Simulation summary

## Ir(100) with adsorbed cyclo-CH$_{2}$CH$_{2}$CHCHCH
rev-vdW-DF2 results
remark: this method missed its lab check
formation energy relative to CH$_{4}$(g) and H$_{2}$(g): 3.12 eV

## Si vacancy near the pseudomorphic Si/Si$_{0.75}$Ge$_{0.25}$(001) interface, 7.6 Å into the Si0.75Ge0.25 from interface 1, at a site bonded to 1 Ge + 3 Si, Fermi level at the VBM of Si0.75Ge0.25, against Si
r2SCAN results
remark: one site in one model; a broken-symmetry spin state; not checked against measurements
formation energy (q = 0): 3.74 eV

## CH2C(O)CHCCH adsorbed on Al/Ir-terminated IrAl(110) precovered with 11.7 Al per nm², 1.02 nm² cell
RPBE//rev-vdW-DF2 results
remark: the same calculation in rev-vdW-DF2 missed its lab check on clean surfaces; the surface itself rearranges
formation energy referenced to gas-phase CH$_{4}$, H$_{2}$O and H$_{2}$: 6.07 eV
adsorption energy relative to that on the clean surface (positive = destabilized): -0.99 eV

## Zr(C$_{2}$H$_{5}$)F$_{3}$ adsorbate on D0₂₃-type ZrAl$_{3}$(110), Al termination
RPBE//rev-vdW-DF2 results
remark: the same calculation in rev-vdW-DF2 missed its lab check
formation energy referenced to solid Zr and gas-phase CH$_{4}$, HF and H$_{2}$: -4.13 eV